With PET-MAD-S 1.6 (machine-learned potential), we obtain for a Na_Nb center in A15 Nb3Sn (1-in-24 replacement) a substitution energy of 2.21 eV.
With r2SCAN0, we obtain for Cd2SiGePAs3 [P1, no. 1] a volume of 23.5 Å³/atom.
Calculations on a Ta3NbP4(100) slab [Imm2, no. 44] (4.9 Å slab) with HSEsol yield a theoretical band gap of 0.00 eV.
With GGA-PBEsol, we obtain for a neutral Ti_Nb center (next to 8 Nb) in TiNb3 [Fm-3m, no. 225] (32-atom host supercell) a density of states within about 0.4 eV of the Fermi level of 1.621 states/eV per atom.